Computed values

An ordered monolayer of the alkene C14H28 (Si-H* + R-CH=CH2 → Si-CH2CH2R*, R = dodecyl) on Si(111) with every atop Si site capped by one H atom (grafting density 3.13 molecules/nm², 2 per simulation cell) was studied in optB88-vdW on rev-vdW-DF2 geometries (remark: this kind of calculation missed its lab check; such changes were mostly too negative), where its change in work function after coating, taken as the vacuum-level step with band bending neglected equals -0.67 eV. An ordered monolayer of the phosphonic acid C8H19O3P (R-PO(OH)2 → RPO3* + H2, R = octyl) on bare Co(0001) (3.81 molecules per nm², 1 per cell) was studied in r²SCAN+rVV10 on rev-vdW-DF2 geometries (remark: this kind of calculation missed its lab check; such changes were mostly too negative), where its coating-induced work function change equals -0.81 eV. An ordered monolayer of the carboxylic acid C7H6O2 (R-COOH → RCOO* + ½ H2, R = phenyl) on clean Ru(0001) (grafting density 3.97 molecules/nm², 2 per simulation cell) was studied in rev-vdW-DF2 (remark: this kind of calculation missed its lab check; such changes were mostly too negative), where its coating-induced work function change equals -1.66 eV. An ordered monolayer of the carboxylic acid C13H23F3O2 (R-COOH → RCOO* + H*, R = 12,12,12-trifluorododecyl, H* on a surface anion) on bare (0001) surface of α-Al₂O₃ (grafting density 2.56 molecules/nm², 1 per simulation cell) was studied in rev-vdW-DF2 (remark: this kind of calculation missed its lab check; such changes were mostly too negative), where its change in work function after coating, taken as the vacuum-level step with band bending neglected equals -1.01 eV.